crystal  symmetry  case  theory  remark  result
Hf2InMn  P4/mmm, #123  (110) surface plane, film thickness 6.6 Å  DFT (r2SCAN)  -  surface energy 1.8 J/m2
ordered HfS0.75Se0.75Te0.5  P1, #1  neutral sulfur monovacancy (site 3 of 3), 24-site supercell  DFT (r2SCAN)  -  DOS within ~0.4 eV of E_F 0.303 states/eV per atom
PtAuGa2  Pmc21  -  r2SCAN+SOC  -  DOS within ~0.2 eV of E_F 0.259 states/eV per atom
Ag8Ge  I4/mmm, #139  (100) surface plane, film thickness 17.2 Å  r2SCAN+SOC  -  DOS within ~0.2 eV of E_F 0.287 states/eV per atom
Al2Ir2NiRu3  P4/mmm, #123  -  DFT-PBEsol  without LO-TO splitting  maximum zone-center phonon frequency (no LO-TO splitting) 356 1/cm
LaMn2NSi  Cmcm, #63  (100) surface plane, film thickness 3.8 Å  N12  not the ground state  workfunction 3.0 eV
perovskite LaO3Ti  Pnma, #62  nickel at the titanium position, 1/8 substitution  r2SCAN+rVV10  doubtful: the cell isn't fully relaxed  DOS within ~0.4 eV of E_F 0.291 states/eV per atom; DOS spin polarization near E_F 63.72 %; total spin magnetic moment of the cell 7.97 μ_B; largest atomic spin magnetic moment 1.663 μ_B
As2OS2  P1, #1  ultrathin sheet, 2L  DFT (LDA)  -  ionization potential 5.5 eV
BiIn2Ni6Sb  P-6m2, #187  neutral indium monovacancy, 30-atom supercell, referenced to the pure elements  hybrid DFT (HSE06)  doubtful: it includes the strain energy of another functional's geometry  defect formation enthalpy ΔH_f 3.2 eV
Al8LaSc3  P3m1, #156  neutral scandium monovacancy (next to 12 Al, 1 La and 3 Sc), 36-site supercell  r2SCAN+D3(BJ)-ATM  -  DOS within ~0.4 eV of E_F 0.537 states/eV per atom
BCCoZr  P4/nmm, #129  -  DFT-PBEsol  -  ΔH_f -0.7 eV atom⁻¹
Sr2In3  Fdd2  -  hybrid DFT (HSE06)  doubtful: it includes the strain energy of another functional's geometry  ΔH_f -0.5 eV atom⁻¹
L12 Ni3Sn  Pm-3m  Ti substituting for Ni, 1 in 24  AM05  -  DOS within ~0.4 eV of E_F 0.683 states/eV per atom
Ge7Si4Sn  Pm, #6  neutral germanium monovacancy (site 2 of 7), 24-atom supercell, referenced to the pure elements  hybrid DFT (HSE06)  doubtful: it includes the strain energy of another functional's geometry  defect formation enthalpy ΔH_f 2.8 eV
AsLa2Se  P4/mmm, #123  -  PET-MAD-S 1.6 (machine-learned potential)  -  VRH shear modulus G 37.92 GPa; aggregate Young's modulus Y (VRH) 95.44 GPa; C11 111.7 GPa; C12 64.34 GPa; C13 18.56 GPa; C33 166.4 GPa
BiLiO6Sc2  R3, #146  neutral scandium monovacancy (site 2 of 2), 40-atom supercell, referenced to the pure elements  MACE-MPA-0+D3(BJ) (machine-learned potential)  -  defect formation enthalpy ΔH_f 12.5 eV
CrAsSe  Pca21  neutral Se-on-Cr antisite, 24-atom cell  DFT (r2SCAN)  doubtful: the moment doesn't fit the electron count, so bands are partly filled on this k-mesh  total spin magnetic moment of the cell 20.46 μ_B; largest atomic spin magnetic moment 3.112 μ_B
Co2Sc3Zn3  P-62m, #189  neutral zinc on the scandium site, 24-atom supercell, referenced to the pure elements  DFT-PBEsol  -  defect formation enthalpy ΔH_f 1.2 eV
InN7Sc4Y2  C2/m, #12  neutral yttrium on the scandium site (site 2 of 2), 42-site supercell  DFT (r2SCAN)  -  calculated largest energy gap near the Fermi level 0.901 eV; calculated HOMO-LUMO energy gap ΔE_HL 0.901 eV
NNb3Si  Cmcm, #63  -  DFT (r2SCAN)  -  unit cell dimension a 3.317 Å; lattice parameter b 10.40 Å; lattice parameter c 8.175 Å; ρ_calc 7.559 g/cm3; average nearest-neighbor distance 2.257 Å; minimum interatomic distance 2.133 Å
Ge5PbSe6  P-62m, #189  -  DFT-PBEsol  -  DOS within ~0.4 eV of E_F 0.213 states/eV per atom; highest Gamma-point phonon wavenumber of the calculated cell 171.6 1/cm
AlCo2NiPt2  P4mm, #99  (110) surface plane, film thickness 5.7 Å  DFT-PBEsol  -  net magnetic moment μ 0.7 μ_B/atom
CrTiV4  C2/m, #12  (010) surface plane, film thickness 10.4 Å  optB88-vdW  doubtful: it includes the strain energy of another functional's geometry  surface energy 2.5 J/m2
CaGe3Zn4  P4/mmm, #123  neutral germanium monovacancy (8-fold site), 32-atom supercell, referenced to the pure elements  hybrid DFT (HSE06)  doubtful: it includes the strain energy of another functional's geometry  defect formation enthalpy ΔH_f 0.3 eV
Al3Ni5  Pbam, #55  (100) surface plane, film thickness 7.4 Å  DFT (r2SCAN)  -  workfunction 4.4 eV
Hg3S2Te  Cc, #9  (010) surface plane, film thickness 6.5 Å  DFT-PBEsol  -  ionization potential 5.3 eV
Hg2STe2Zn  I-4m2, #119  (100) surface plane, film thickness 6.5 Å  DFT (r2SCAN)  -  surface energy 0.2 J/m2
ZnAs2F12  P-1  sheet, 1 layer  rVV10  -  m_e* 0.79 m_0
MoCu  P4/mmm  (110) surface, 7.2 Å film  DFT (LDA)  -  workfunction 4.7 eV
ordered W0.25Mo0.75S0.5Te1.5  Imm2, #44  neutral tellurium monovacancy (next to 3 Mo), 24-site supercell  TM  -  total spin magnetic moment of the cell 2 μ_B; largest atomic spin magnetic moment 0.627 μ_B
ordered Mg0.5Cd0.5S  P-4m2, #115  (100) surface plane, film thickness 6.1 Å  HISS  -  calculated energy band gap 3.7 eV
BaVRuO6  P312  (11-20) surface, 10.2 Å film  DFT-PBEsol  not the ground state  largest atomic spin magnetic moment 1.092 μ_B